Simulation summary

[HSE06 on r2SCAN+rVV10 geometries] polar orthorhombic ZrO2 (space group Pca2_1) with 3.12% of the cations replaced by Si and 3.12% by Sn, cell relaxed to zero stress, single Zr30SiSnO64 SQS, all units switched together through Pbcm, oxygen penetrating the cation planes (remark: not checked against measurements): switching barrier = 177.3 meV per formula unit
[r2SCAN+rVV10] Ca-Zr co-doped wurtzite AlN with 8.33% Ca and 8.33% Zr on the cation sites, (0001) film, +3% biaxial strain, one Al40Ca4Zr4N48 SQS, lowest-barrier unconstrained switching path found, 48 f.u. (remark: not checked against measurements): switching barrier = 59.2 meV per formula unit
[DFT-PBEsol] polar Pca2₁ Hf0.5Zr0.5O2 containing Ba on 3.12% of cation sites together with compensating O-site vacancies on 1.56% of O sites, (111) film, 0% biaxial strain, one Zr16Hf15BaO63 SQS, lowest-barrier unconstrained switching path found, 32 f.u. (remark: not checked against measurements): switching barrier = 45.2 meV per formula unit
[DFT (LDA)] wurtzite ZnO with Ca on 25% of the cation sites, (0001) film at +2% biaxial strain, one quasi-random Zn36Ca12O48 cell, uniform polarization reversal through the layered hexagonal structure (remark: not checked against measurements): switching barrier = 100.9 meV per formula unit, energy of the reversed state relative to the start, with the dopants left in place = 3.9 meV per formula unit, spontaneous polarization (half the charge switched along c) = 62.0 μC/cm²
[DFT-r2SCAN] polar Pca2₁ HfO2 containing Sc on 12.5% of cation sites together with compensating O-site vacancies on 3.12% of O sites, (111) film, +2% biaxial strain, Hf28Sc4O62 SQS cell, homogeneous polarization switching via the tetragonal phase (remark: not checked against measurements; the tetragonal structure is distorted): switching barrier = 39.8 meV per formula unit, energy of the reversed state relative to the start, with the dopants left in place = 14.0 meV per formula unit, spontaneous polarization (half the charge switched along c) = 40.1 μC/cm²
[DFT (LDA)] polar orthorhombic HfO2 (space group Pca2_1) with 6.25% of the cations replaced by La and 6.25% by Nb, (001) film, +2% biaxial strain, one Hf28La2Nb2O64 SQS, lowest-barrier unconstrained switching path found, 32 f.u. (remark: not checked against measurements; the path passes a structure below both polar states): switching barrier = 18.9 meV per formula unit